Computed values

With harmonic transition-state theory on rev-vdW-DF2, we obtain for the reaction of adsorbed Al(CH3CH(CH2)CH3)3 with adsorbed CuCl to Al(CH3CH(CH2)CH3)3Cl* + Cu* on η2 phase CuAl(001), Al/Cu-terminated, axes b < c < a (remark: this method missed its lab check on barriers; only an estimate, as no saddle converged) a log10 of the reverse rate coefficient in s⁻¹ per surface site at 300 °C, for unit coverages of the reacting species of 0.8.
Calculations on the surface reaction MoOF4_ads → MoOF3_ads + F_ads on Mo(110) with 10.7 × 10¹⁴ cm⁻² of preadsorbed O (lateral cell area: 1.12 nm²) with harmonic transition-state theory on optB88-vdW//rev-vdW-DF2 (remark: the same calculation in rev-vdW-DF2 missed its lab check on clean surfaces' barriers; the layer rearranges into a higher form than its reference, and a lower one may exist; the layer has a lower arrangement that the search missed) yield a log10 of the reverse rate coefficient in s⁻¹ per surface site at 300 °C, for unit coverages of the reacting species of 3.1.
With harmonic transition-state theory on rev-vdW-DF2, we obtain for the reaction Ni(EtCp)* → Ni(cyclo[C(CHCH3)CHCHCHCH])* + H* on Ni/Si-terminated NiSi(010) (axes b < a < c) (remark: this method missed its lab check on barriers; a bond is so stretched that an adsorbate may be little more than its pieces; the barrier may be too low, as DFT didn't follow the whole path) a log10 of the reverse rate coefficient in s⁻¹ per surface site at 300 °C, for unit coverages of the reacting species of 4.5.
With harmonic transition-state theory on rev-vdW-DF2, we obtain for H transfer from adsorbed CH3CH2OH to adsorbed acac, giving Hacac* + CH3CH2O*, on Cu(111) (Hacac: acetylacetone (enol), acac: acetylacetonate) (remark: this method missed its lab check on barriers) a log10 of the reverse rate coefficient in s⁻¹ per surface site at 300 °C, for unit coverages of the reacting species of 10.3.
Calculations on the dissociation of adsorbed O3 into adsorbed O2 and O on the Rh(211) surface precovered with 1.7 MeCp ligands per nm² (lateral cell area: 1.78 nm²) with harmonic transition-state theory on r2SCAN+rVV10//rev-vdW-DF2 (remark: the same calculation in rev-vdW-DF2 missed its lab check on clean surfaces' barriers; the layer rearranges into a lower form than its reference; it may split as it lands; the layer has a lower arrangement that the search missed; no saddle was found on the path; the slab's lower magnetic state isn't used) yield a log10 of the reverse rate coefficient in s⁻¹ per surface site at 300 °C, for unit coverages of the reacting species of -11.5.
With harmonic transition-state theory on RPBE//rev-vdW-DF2, we obtain for the dissociation of TaF5* into TaF4* and F* on the Si-terminated TaSi2(10-12) surface precovered with 15.7 Si atoms/nm² (lateral cell area: 1.53 nm²) (remark: the surface itself rearranges; the layer rearranges into a lower form than its reference; the layer has a lower arrangement that the search missed; the layer is metastable) a log10 of the reverse rate coefficient in s⁻¹ per surface site at 300 °C, for unit coverages of the reacting species of 9.5.
Calculations on the reaction RuCl(CO)2* → Ru(CO)2* + Cl* on Ru(0001) with harmonic transition-state theory on rev-vdW-DF2 (remark: this method missed its lab check on barriers; a ligand is bound by another atom than usual) yield a log10 of the reverse rate coefficient in s⁻¹ per surface site at 300 °C, for unit coverages of the reacting species of 8.3.
Calculations on the fragmentation of surface-bound Mo(NH2)(CO)5 into surface-bound Mo(NH2)(CO)4 and CO on the (001) face of beta-Mo2N terminated by molybdenum and nitrogen with harmonic transition-state theory on optB88-vdW//rev-vdW-DF2 (remark: the same calculation in rev-vdW-DF2 missed its lab check on barriers; a ligand is bound by another atom than usual; only an estimate, as no saddle converged) yield a log10 of the reverse rate coefficient in s⁻¹ per surface site at 300 °C, for unit coverages of the reacting species of -2.8.
Calculations on the reaction Ir(cyclo[C(CH2)CHCHCHCH])(chd)* → Ir(chd)* + cyclo[C(CH2)CHCHCHCH]* on Ir(100) (chd: 1,3-cyclohexadiene) with harmonic transition-state theory on rev-vdW-DF2 (remark: this method missed its lab check on barriers; the barrier may be far too high, as the path may not begin at the reactant's lowest pose) yield a log10 of the reverse rate coefficient in s⁻¹ per surface site at 300 °C, for unit coverages of the reacting species of -0.8.
With harmonic transition-state theory on rev-vdW-DF2, we obtain for the reaction CH3NCH* → CH3N* + CH* on Al/Cu-terminated θ-CuAl2(101) (remark: this method missed its lab check on barriers; a lower path, on which other bonds change too, may exist; a lower minimum than the products' lies just after the saddle) a log10 of the reverse rate coefficient in s⁻¹ per surface site at 300 °C, for unit coverages of the reacting species of -2.9.
Calculations on the dissociation of SiF4* into SiF3* and F* on the Si-terminated Mo3Si(110) surface precovered with 14.8 Si atoms/nm² (lateral cell area: 1.35 nm²) with harmonic transition-state theory on rev-vdW-DF2 (remark: this method missed its lab check on clean surfaces' barriers; the surface itself rearranges; the layer rearranges into a higher form than its reference, and a lower one may exist; an adsorbed state may be short-lived; the layer has a lower arrangement that the search missed) yield a log10 of the reverse rate coefficient in s⁻¹ per surface site at 300 °C, for unit coverages of the reacting species of -1.1.
Calculations on the reaction Al(CH3)3I* → Al(CH3)3* + I* on Al-terminated D023-ZrAl3(110) with harmonic transition-state theory on optB88-vdW//rev-vdW-DF2 (remark: the same calculation in rev-vdW-DF2 missed its lab check on barriers; only an estimate, as no saddle converged) yield a log10 of the reverse rate coefficient in s⁻¹ per surface site at 300 °C, for unit coverages of the reacting species of 8.9.